RPBE at r2SCAN's lattice run on Si, oxygen-tellurium pair (O_i–Te_Si), charge +1, Cs symmetry, local vibrational mode: the highest of 2, an asymmetric Si-O-Si stretch finished: harmonic mode frequency ω (64-site supercell, Brillouin zone sampled at one point) = 1067 1/cm